Compound; Space group; System; Theory; Result
SrAu4Sb4; I4/m; -; DFT-HSE06; computed band gap 0.00 eV
tetragonal BiS2Y2; I4/mmm, No. 139; -; rMS-RPBEl; energy of formation -1.30 eV/atom
orthorhombic AgHgIS; Pmma, No. 51; biaxially strained by +2.4% in the (001) plane; PET-OMat-S (machine-learned potential); "energy relative to the unstrained cell 2.944 meV/atom; mean in-plane stress, positive in tension 0.641 GPa"
Ag4InGa; Cmcm; -1.5% biaxial strain in the (100) plane, other dimensions held; DFT-HSE06; computed band gap 0.00 eV